First-principles data

formula, space group, method, remark, formation energy [eV per atom]
CoNiGeSi, Pmn21, DFT-PBE, doubtful: it includes the strain energy of another functional's geometry, -0.38